Computed values

We ran DFT-PBEsol on MnFe₃PdNi₅ intermetallic [Pmm2, orthorhombic] (remark: doubtful: the cell and its end members may not have kept one structure) and found that its mixing energy relative to Fe₄PdNi₅ and Mn₄PdNi₅ in the Pmmm structure is 14.98 meV per atom.
We ran PET-OMAD-S (machine-learned potential) on a neutral Pt-on-Ag antisite in Ru2PtAg [Cm] (36-atom cell, from the pure elements) and found that its energy of formation is -0.3 eV.